DFT results

Crystal	Case	Functional	Remark	Result
α-cristobalite SiO2(101) with 4.9 single silanols per nm²	reaction O-WF3(OH)2* + H2O → O-WF2(OH)3* + HF (co-reactant's ligand exchange; following O-H* + WF6 → O-WF5* + HF and then O-WF5* + H2O → O-WF4(OH)* + HF and then O-WF4(OH)* + H2O → O-WF3(OH)2* + HF; the grafted W is bonded to one O of the surface), 1.63 nm² cell	RPBE//r2SCAN+rVV10	not checked against measurements	adsorption energy before reaction (negative if bound) -0.49 eV; reaction energy (from the separated reactants to the separated products) 0.43 eV; reaction energy (from the separated reactants to the separated products, at the best site found) 0.41 eV; reaction energy (from the separated reactants to the adsorbed products, before desorption) 0.10 eV; desorption energy of the gaseous product 0.32 eV
H-terminated Ge(111) (one H per surface Ge atom)	etch step F2(g) → F (on a further Ge) + F (on the site's neighbour Ge and the site's own Ge), with the surface's Ge-Ge (the named bond) parted (the first reaction of F2 near the Ge-Ge back bond of (*Ge)2GeF2; once the site has reacted with 1 HF), simulation cell of 1.25 nm²	HSE06-D3(BJ)//r2SCAN+rVV10	not checked against measurements; its electronic state is in doubt	adsorption energy before reaction (negative if bound) -0.05 eV
Si(100)(2×1) with two H atoms per dimer (one on each Si)	etch step (*Si)2(*SiH)Si• + IF5(g) → (*Si)2(*SiH)SiF + IF4(g) (the dangling bond taking F from IF5), simulation cell of 1.18 nm²	r2SCAN+rVV10	not checked against measurements	adsorption energy before reaction (negative if bound) -0.34 eV